First-principles data

Crystal	Case	Functional	Remark	Result
a-Si$_{3}$N$_{4}$ with an areal density of 4.3 per nm² for NH$_{2}$ and 4.3 per nm² for NH	reaction [C5HF6O2]* + Mo(CO)6 → [C5HF6O2]Mo(CO)5* + CO at a full inhibitor layer of hexafluoroacetylacetone (enol) (bound by Hhfac + NH2* → C5HO2F6* + NH3; 1.7 per nm²), cell footprint 1.16 nm², gas pressure set to 10 Pa	transition-state theory on r2SCAN+rVV10	not checked against measurements; its edge-sharing tetrahedra may be unusually reactive; one patch of a glass that a learned potential made; the slab has a lower form; with estimated vibrations	Arrhenius activation energy for reaction from the adsorbed state (250 °C) 1.62 eV; log10 of the prefactor of the reaction from the adsorbed state in s⁻¹ at 250 °C 12.2; log10(k/s⁻¹) from the adsorbed state at 250 °C -3.4; lg(k$_{rev}$/s⁻¹), T = 250 °C 7.5; decadic logarithm of the reaction probability per incident molecule at 250 °C -15.8
tetragonal (P42/nmc) HfO2 with Zr on 25% of the cation sites, with the dopants filling adjacent cation planes in turn, normal to the polar phase's a axis	stress-free, Hf24Zr8O64 cell	DFT-PBEsol	the same calculation in r2SCAN+rVV10 missed its lab check	E − E_Pca2_1 63.1 meV per formula unit
added Rh atom in a-Ni$_{50}$Ta$_{50}$	relaxed from the largest voids, site-averaged	RPBE on r2SCAN geometries	not checked against measurements; a learned potential made the glass; other atoms move most in some hops	dissolution energy at the saddle point of the lowest-barrier hop, relative to bulk Rh 1.04 eV
gas-phase reaction P(NEtMe)3 → P(NHMe)(NEtMe)2 + C2H4	-	CCSD(T)//PBE0-D3(BJ)	not checked against measurements	enthalpy change of the reaction at 298 K 73.6 kJ mol⁻¹
reaction NClBr$_{2}$(g) → NClBr(g) + Br(g)	-	B2GP-PLYP-D3(BJ)//ωB97X-D3(BJ)	not checked against measurements	BDE at 0 K 1.08 eV
silicon–carbon bond cleavage by the F⁻ ion in water for SiC or SiCO modeled as the cluster Si(CH$_{2}$SiH$_{3}$)$_{2}$F-CH$_{2}$SiH$_{3}$	3 added explicit waters, c(etchant) = 1 mol/L, along the associative path	ωB97M-V/C-PCM//B3LYP-D4	this method missed its lab check	Gibbs free energy of association of the separated reactants into the reactant complex at 25 °C 40.4 kJ mol⁻¹; Gibbs energy of activation Δ‡G for TS1 measured from the isolated reactants (formation of the Si-F bond, 25 °C) 44.5 kJ mol⁻¹; free energy ΔG of the reaction intermediate referenced to infinitely separated reactants (adduct, 25 °C) 34.8 kJ mol⁻¹; ΔG‡ of TS2 for Si–C cleavage with 2 H transfers at 25 °C, measured from the separated reactants 153.6 kJ mol⁻¹; ΔG(separated reactants → product complex) at 25 °C -60.3 kJ mol⁻¹
Si$_{28}$B$_{6}$P$_{4}$O$_{75}$ glass (a borophosphosilicate with Si, B and P in the atomic proportions 14:3:2)	one CH4 molecule, deepest energy well in a single cell, centered 2.88 Å from the closest atom of the undisturbed matrix, with a closest contact of 2.61 Å between H and O	r2SCAN on r2SCAN+rVV10 geometries	not checked against measurements; the glass is a bond-switching model	E(host + dissolved gas) − E(host) − E(free gas) 0.05 eV
SnO$_{2}$ (P42/mnm) with a substitutional zirconium concentration of 1.7×10²¹ cm⁻³ (6.25% of the tin positions)	periodic dopants in the neutral charge state, lattice vectors of the r2SCAN-relaxed undoped host, spin-orbit effects omitted	HSE06 on r2SCAN geometries	not checked against measurements	host-band free-carrier count per dopant 0.00; computed band gap E$_{g}$ of the undoped host 2.827 eV; computed eigenvalue gap between occupied and empty bands of the doped system on the k-mesh used 3.103 eV